First-principles data

Q: What does hybrid DFT (HSE06) give for a neutral Rh vacancy in Mg3RhAg2 (P-3m1) (48-atom cell)?
A: The N(E) within ~0.4 eV of EF is 0.267 states/eV per atom.

Task: estimate the r²SCAN+rVV10 result for substitutional As on the P site in dittmarite-type KH2CoPO5 (1 in 4).
Answer: net magnetic moment of the simulation cell (spin only) 12 Bohr magnetons and largest atomic spin magnetic moment 2.649 Bohr magnetons

Task: estimate the DFT-PBEsol result for the IrF3 (10-10) surface (R-3c, No. 167) (7.1 Å film).
Answer: E_vac − E_CBM 6.06 eV

Q: What does hybrid DFT (HSE06) give for substitutional Ca on the Y site in YRu2CP (C2/c, No. 15) (1 in 6)?
A: The N(E) within ~0.4 eV of EF is 0.293 states/eV per atom.

Task: estimate the DFT-PBEsol result for substitutional Cd on the Hf site in delta-HfN (3.7% Cd).
Answer: N(E) within ~0.4 eV of EF 0.270 states/eV per atom

Task: estimate the MACE-MPA-0 (machine-learned potential) result for Zr2Au2In (P42/mnm, No. 136).
Answer: heat of formation -0.51 eV atom⁻¹

Task: estimate the hybrid DFT (HSE06) result for substitutional Pt on the Ag site (14-fold site) in LaAg8Cu4 (C2/m, No. 12) (1 in 16).
Answer: N(E) within ~0.4 eV of EF 0.279 states/eV per atom

Q: What does hybrid DFT (HSE06) give for a (110) thin film of LaCu2 (about 13 Å thick, with Ge for the outermost Cu)?
A: The N(E) within ~0.2 eV of EF is 0.540 states/eV per atom.

Q: What does PET-OMat-S+D3(BJ) (machine-learned potential) give for ordered W0.4Mo0.6S1.8Se0.2 (Cm, No. 8)?
A: The softest optical mode frequency at q = 0 (negative if unstable) is 57.53 cm⁻¹.

Q: What does BEEF-vdW give for substitutional P on the Te site (site 1 of 2) in ordered Sc3AsTe1.5Se0.5 (P-1, No. 2) (1 in 9)?
A: The N(E) within ~0.4 eV of EF is 0.520 states/eV per atom.

Q: What does r²SCAN+SOC give for substitutional Sc on the Zr site (site 1 of 2) in ordered Hf0.5Zr0.375Ti0.125 (Pmn21, No. 31) (1 in 12)?
A: The N(E) within ~0.4 eV of EF is 0.935 states/eV per atom.

Q: What does PET-OMat-S (machine-learned potential) give for Ti6Ga2C (Fm-3m, No. 225)?
A: The atomic volume is 15.3 Å³ per atom.

Q: What does DFT (r2SCAN) give for a (100) thin film of Ta4Mo (about 11 Å thick ({210} on the underlying cubic axes), with Nb for the outermost Ta)?
A: The calculated VBM–CBM gap is 0.00 eV.

Q: What does DFT (LDA) give for neutral Ti on the Cu site in Ti6CuZn (P4/mmm, No. 123) (32-atom cell, from the pure elements) (remark: doubtful: it includes the strain energy of another functional's geometry)?
A: The formation energy E_f is 0.15 eV.

Task: estimate the DFT-PBEsol result for the Pd3Ag4 (100) surface (Immm, No. 71) (7.0 Å film).
Answer: calculated VBM–CBM gap 0.00 eV

Q: What does MS-B86bl give for substitutional Mo on the Ti site in Ti2AlC MAX phase (1 in 16) (remark: doubtful: it includes the strain energy of another functional's geometry)?
A: The ΔE_sub is 0.71 eV.

Q: What does DFT (r2SCAN) give for the CaPtP (11-20) surface (P63/mmc, No. 194) (4.0 Å film)?
A: The E_vac − EF is 4.00 eV.

Task: estimate the hybrid DFT (HSE06) result for the BaAg2 (11-20) surface (P6/mmm, No. 191) (12.0 Å film) (remark: doubtful: it includes the strain energy of another functional's geometry).
Answer: surface energy σ 0.57 J m⁻²

Q: What does DFT-PBEsol give for the NaCl-type NpTe (110) surface (8.6 Å film)?
A: The N(E) within ~0.2 eV of EF is 4.289 states/eV per atom, the spin polarisation near the Fermi level is 91.25 % and the largest atomic spin magnetic moment is 4.051 Bohr magnetons.

Q: What does B3LYP give for Ag2GeSSe2 (Cmc21, No. 36)?
A: The calculated maximum gap around the Fermi energy is 1.334 eV and the calculated occupied-unoccupied gap is 1.334 eV.

Q: What does DFT (LDA) give for the SrBeSbH (11-20) surface (P3m1, No. 156) (12.6 Å film)?
A: The valence band maximum below the vacuum level is 4.45 eV.

Task: estimate the TPSSh result for open-framework Si (Si24).
Answer: calculated maximum gap around the Fermi energy 0.986 eV and calculated occupied-unoccupied gap 0.986 eV
Measurements on it find a band gap of 1.3 eV (open-framework Si24, quasidirect).

Q: What does DFT (r2SCAN) give for neutral Cr on the Nb site in Nb2CrMn (P4/mmm, No. 123) (32-atom cell, from the pure elements)?
A: The formation energy E_f is 1.02 eV.

Q: What does hybrid DFT (HSE06) give for CsGaSe2 (C2, No. 5)?
A: The calculated maximum gap around the Fermi energy is 3.457 eV and the calculated occupied-unoccupied gap is 3.457 eV.

Task: estimate the hybrid DFT (HSE06) result for substitutional Sb on the P site (3-fold site) in Mg2LaZnP3 (P63/mmc, No. 194) (1 in 18).
Answer: lattice parameter a 4.158 angstrom, lattice parameter c 21.55 angstrom, average of the 3 shortest interatomic distances from the doping site 2.821 angstrom and lattice volume change on a per-atom basis 1.376 %

Q: What does MEAM (force field) give for MnFe7 (Cmmm, No. 65)?
A: The atomic volume is 11.8 Å³ per atom.

Q: What does DFT (r2SCAN) give for MnFeNi6 (P4/mmm, No. 123)?
A: The compression modulus is 201 GPa.

Q: What does DFT (r2SCAN) give for the VW3Cr4 (110) surface (P4/mmm, No. 123) (8.4 Å film)?
A: The N(E) within ~0.2 eV of EF is 0.847 states/eV per atom.

Task: estimate the DFT-PBEsol result for Ti6BP2 (P-62m, No. 189).
Answer: calculated VBM–CBM gap 0.00 eV

Q: What does DFT-PBEsol give for a neutral O vacancy in calcite-type FeBO3 (40-atom cell)?
A: The net magnetic moment of the simulation cell (spin only) is 0.008 Bohr magnetons and the largest atomic spin magnetic moment is 3.586 Bohr magnetons.

Q: What does SevenNet-l3i5 (machine-learned potential) give for SrBe2PAs (I4mm)?
A: The atomic volume is 17.8 Å³ per atom.

Q: What does PET-OMAD-S (machine-learned potential) give for CuAgSiSSe2 (P21)?
A: The compression modulus is 64 GPa.